{"compound": "cubic Y2O3", "space_group": "Ia-3", "system": "N on O's site next to a vacancy of Y, charge -1, spin 1/2, on the Y site with 6 O at a mean 2.28 Å, about C1 symmetry, nucleus: Y with 6 O at 2.22 to 2.37 Å, 3.31 Å from the atom with the most spin", "method": "HSE06 hybrid DFT", "remark": "this charge is never the stable one; the isotropic part lacks core polarization", "isotropic ⁸⁹Y hyperfine coupling a [MHz]": -1.10, "axial ⁸⁹Y hyperfine coupling b (A∥ = a + 2b) [MHz]": -0.39}